DFT results

- Ga$_{2}$Al$_{4}$N$_{3}$As$_{3}$ (space group No. 156), neutral v$_{\mathrm{Ga}}$ (4-fold site), 36-atom cell: optB88-vdW density of states within about 0.4 eV of the Fermi level 0.131 states/eV per atom
- CsSr$_{2}$Nb$_{3}$O$_{10}$ (space group No. 123): DFT-HSE06 theoretical widest gap near the Fermi level 2.889 eV, theoretical gap between filled and empty levels 2.889 eV
- wurtzite-stannite Cu$_{2}$HgSiS$_{4}$, Te$_{\mathrm{S}}$ (site 3 of 3), 1 in 16: DFT-HSE06 theoretical widest gap near the Fermi level 1.639 eV, theoretical gap between filled and empty levels 1.639 eV
- AuAg2 (space group Immm): SevenNet-0 (machine-learned potential) formation energy -0.05 eV/atom
- ScHf$_{2}$Zr$_{4}$Ti (space group No. 123), neutral Ti$_{\mathrm{Sc}}$, 32-atom cell, from the pure elements: DFT-r2SCAN formation energy 0.10 eV
- VAl$_{2}$Cl$_{8}$ (space group No. 15): DFT (LDA) largest spin moment on one atom 2.778 μB
- alpha-alumina (space group No. 167), Cu$_{\mathrm{Al}}$, 1 in 16: LAK net spin moment of the cell 2.003 μB, largest spin moment on one atom 1.023 μB
- YScIr (space group No. 62): vdW-DF3-opt2 density of states within about 0.4 eV of the Fermi level 0.912 states/eV per atom